First-principles data

According to GGA-PBEsol, polar orthorhombic (Pca21) ZrO2 with Al on 6.25% of the cation sites and compensating vacancies on 1.56% of the O sites (unstressed, disorder represented by a single Zr30Al2O63 quasirandom cell) (remark: not checked against measurements) has a VRH bulk modulus of 189 GPa and a GH of 78 GPa.
At the r2SCAN meta-GGA level, polar orthorhombic (Pca21) ZrO2 with Yb on 12.5% of the cation sites and compensating vacancies on 3.12% of the O sites (stress-free, single Zr28Yb4O62 special quasirandom structure, lowest-barrier path found without constraints for polarization reversal in 32 formula units) (remark: not checked against measurements) shows a barrier height for polarization switching of 5.1 meV per formula unit.
At the r2SCAN+rVV10//rev-vdW-DF2 level, Ta(HN(CH3)2)(NH2)* dissociation to Ta(NH2)* + HN(CH3)2* on ε-TaN(10-11) (N-terminated) (remark: the same calculation in rev-vdW-DF2 missed its lab check; the barrier may be too low, as DFT didn't follow the whole path) shows an intrinsic activation energy of the surface step, from the adsorbed reactant of 1.21 eV.
At the CCSD(T)//ωB97X-D3(BJ) level, gaseous Ir(NMe2) (name: (dimethylamido)iridium) (remark: not checked against measurements; a ground state's spin is unsure; spin-contaminated) shows a first adiabatic ionization energy of 7.19 eV.
At the r2SCAN+rVV10 level, the reaction Al(OCH3)2* + F* → Al vacancy + AlF(OCH3)2(g) at a top Al atom (originally bonded to 4 F and 2 O) on glassy AlOF (1.39 nm² cell of a rebuilt version of the surface) (remark: not checked against measurements; one site of one small amorphous model) shows a desorption energy of the volatile etch product of 6.34 eV.
According to ωB97M-V//ωB97X-D3(BJ), the gas-phase dissociative electron attachment e⁻ + IrCp(CO)(PH3) → IrCp(PH3)⁻ + CO (remark: not checked against measurements) has a thermochemical onset at 0 K of 2.02 eV.
At the rev-vdW-DF2//r2SCAN+rVV10 level, the reaction Hf(NEtMe)4 → C12H31HfN4* + H* (by C-H scission; Hf(NEtMe)4 = tetrakis(ethylmethylamido)hafnium) at a full inhibitor layer of ethanol (bound by EtOH → C2H5O* + ½ H2; 4.7 per nm²), less one molecule per cell, on bare copper(111) (supercell area of 1.48 nm²) (remark: not checked against measurements; a product has no bond to the surface, and might desorb) shows an E(adsorbed products) − E(separated reactants) of 0.30 eV.
According to r2SCAN+rVV10, dichloro(tetramethylethylenediamine)cobalt adsorbed on α-cristobalite SiO2(101) with 4.9 single silanols per nm² (coverage 0.61 per nm², intact) has an E_def,surf of 0.48 eV, an adsorbate contribution to the deformation energy of 0.17 eV, an interaction energy between the distorted adsorbate and distorted surface of -1.94 eV and an E_ads,nl (nonlocal dispersion part of the adsorption energy) of -0.44 eV.
At the scalar-relativistic ωB97M-V level, a two-atom system of uncharged Ru and Sb in free space (most stable electronic state found, E = 0 for the dissociated atoms) (remark: not checked against measurements) shows a two-body interaction energy at 0.35 Å separation of 8659.2 eV, a two-body interaction energy at 0.4 Å separation of 5959.0 eV, a two-body interaction energy at 0.45 Å separation of 4292.6 eV, a two-body interaction energy at 0.5 Å separation of 3192.8 eV, a two-body interaction energy at 0.6 Å separation of 1827.2 eV and a two-body interaction energy at 0.7 Å separation of 1048.1 eV.
At the HSE06 on r2SCAN geometries level, an O atom (bonded to 2 In and 2 Zn at 1.96 to 2.21 Å) in amorphous oxide with a metal composition of In:Ga:Zn = 3:1:2 (quenched, defect-free, sample ID 1) (remark: such values missed their lab check; a learned potential made the glass; the sign means little, as η is near 1) shows a ¹⁷O quadrupole coupling constant (C_Q) of 2.35 MHz.
According to r2SCAN meta-GGA, an In atom (bonded to 6 O at 2.06 to 2.60 Å) in amorphous oxide with a metal composition of In:Ga:Zn = 1:1:2 (quenched, defect-free, sample ID 2) (remark: such values missed their lab check, which had only other elements; a learned potential made the glass) has a ¹¹⁵In NMR quadrupolar coupling parameter C_Q of -288 MHz and an EFG asymmetry parameter η of 0.28.
At the r2SCAN-D4//ωB97X-D3(BJ) level, SiF3⁻ formation through loss of neutral NiPr2 in DEA to gaseous SiF3(NiPr2) (remark: not checked against measurements) shows a thermochemical onset at 0 K of 2.00 eV.
According to DFT-LDA, Zr-alloyed polar Pca2₁ HfO2 with Zr on 75% of cation sites (zero stress, single Zr24Hf8O64 SQS, single domain, axis 1 ∥ long axis, axis 3 ∥ P (fluorite reference)) (remark: not checked against measurements) has a stiffness tensor element c11 of 412 GPa, a stiffness tensor element c22 of 401 GPa, a stiffness tensor element c33 of 381 GPa, a stiffness tensor element c23 of 135 GPa, a stiffness tensor element c13 of 131 GPa and a stiffness tensor element c12 of 169 GPa.
According to ωB97M(2)//PBE0-D3(BJ), the gas-phase reaction TaMe5 + NH3 → TaMe4(NH2) + CH4 (remark: not checked against measurements) has an enthalpy change of the reaction at 298 K of -113.5 kJ/mol.
At the r2SCAN meta-GGA level, TaRuSi in Ima2 (r²SCAN geometry, c < a < b setting) shows a (ρ₀λ)_a, constant mean free path of 12.7 ×10⁻¹⁶ Ω m², a resistivity–mean free path product for transport along b, constant-λ approximation of 47.1 ×10⁻¹⁶ Ω m², a product of bulk resistivity and electron mean free path for current along c, with constant mean free path of 60.4 ×10⁻¹⁶ Ω m² and a resistivity-mean free path product ρλ in the constant-λ approximation (from the orientationally averaged conductivity) of 25.8 ×10⁻¹⁶ Ω m².
At the transition-state theory on HSE06-D3(BJ)//r2SCAN+rVV10 level, the etch step (*Ge)3GeF + HF(g) + HF(g) → (*Ge)2GeF2 + *GeH + HF(g) (HF breaking the Ge-Ge back bond, with a second HF as the proton's relay) on (111) surface of germanium with every outermost atom terminated by a single hydrogen atom (in-plane cell area of 1.25 nm²) (remark: r2SCAN+rVV10 missed its lab check on barriers) shows a log10 of the elementary-step rate constant in s⁻¹ from the adsorbed state at T = 25 °C of -26.9, a log10 of the elementary-step rate constant in s⁻¹ from the adsorbed state at T = 250 °C of -10.1 and a log10 of the elementary-step rate constant in s⁻¹ from the adsorbed state at T = 600 °C of -1.2.
At the r2SCAN+rVV10 level, an inhibitor layer of acetic acid (bound by AcOH + H* → C2H3O2* + H2) on H-terminated Si(100)-(2×1), one H per surface dimer atom (supercell area of 1.18 nm²) (remark: this method missed its lab check on layers' densities and losses; this layer may not form) shows a ΔE per molecule added, θ = 5.1 → 5.9 nm⁻² of -0.69 eV and a ΔE per molecule added, θ = 5.9 → 6.8 nm⁻² of -0.77 eV.
According to optB88-vdW//r2SCAN+rVV10, ethanol adsorbed on bare TiN(100) slab (supercell area of 1.16 nm²) (remark: not checked against measurements) has an adsorption energy of the intact molecule, negative when bound of -0.86 eV.
According to DD-PBE0 on HSE06 geometries, interstitial C in 4H-SiC in P63mc (4H polytype, charge -1, spin 1/2, about Cs symmetry, nucleus: Si with 4 C at 1.78 to 1.90 Å, 2.53 Å from the atom with the most spin, mean of 2 alike) has a net unpaired spin inside the atomic Voronoi polyhedron of 0.035 electrons.
According to r2SCAN ΔSCF on r2SCAN+rVV10 geometries, an O atom (in C5O5W; bonded to C; one of 3 alike) of reacted W(CO)6 (split into C5O5W (on W) and CO (on W)) on bare W(110) (coverage 0.88 per nm²) (remark: its lab check passed, but had no case like this; other products may be lower; a charge-transfer final state, so the main line may lie higher) has a BE(O 1s) relative to the Fermi edge with single-line experimental calibration of 532.57 eV.
According to CCSD(T)//PBE0-D3(BJ), the gas-phase reaction Si(GeH3)(NMe2)3 → Si(NMe2)3 + GeH3 has a bond dissociation enthalpy at 298 K of 315.9 kJ/mol.
According to rev-vdW-DF2, the reaction MoO2Cl2* → MoO2Cl* + Cl* on Si-terminated tetragonal MoSi2(112) precovered with 12.1 O per nm² (1.24 nm² cell) (remark: the layer has a lower arrangement that the search missed; the saddle has no imaginary mode on a rigid slab; the surface itself rearranges; the layer rearranges into a higher form than its reference, and a lower one may exist; may include a further rebuilding of the surface; DFT didn't follow the whole path) has a Mo-Cl separation at the saddle point for the dissociating bond of 3.05 Å, a net charge on the adsorbate at the saddle point (Bader partitioning) of -1.63 e and a zero-point vibrational energy correction to the forward reaction barrier of 0.02 eV.
According to r2SCAN+rVV10, the reaction O-Ti(OiPr)3* + H2O → O-Ti(OH)(OiPr)2* + iPrOH (co-reactant's ligand exchange; following O-H* + Ti(OiPr)4 → O-Ti(OiPr)3* + iPrOH; the grafted Ti is bonded to one O and one OH of the surface) on OH-covered a-InGaZnO4 with 6.9 OH nm⁻² (surface supercell of 1.16 nm²) (remark: this method missed its lab check on barriers; one patch of a glass that a learned potential made) has an Ea (relative to the adsorbed state) of 0.95 eV, a ΔE‡ measured from the infinitely separated reactants of -0.04 eV, an energy barrier of the reverse surface reaction, from adsorbed products of 0.42 eV and a maximum uphill energy along the full pathway through desorption, from any state to any later one of 1.13 eV.
At the optB88-vdW//r2SCAN+rVV10 level, the reaction SiMe(NMe2)3 → SiMe(NMe2)2* + NMe2* (SiMe(NMe2)3 = tris(dimethylamino)(methyl)silane) on amorphous Al2O3 with 7.2 OH per nm² (1.11 nm² cell) (remark: r2SCAN+rVV10 missed its lab check on barriers; a lower path may exist; one patch of a glass that a learned potential made; the slab has a lower form) shows an activation energy Ea referenced to the adsorbed state of 1.77 eV and a transition-state level, with the zero of energy at the separated reactants of 0.48 eV.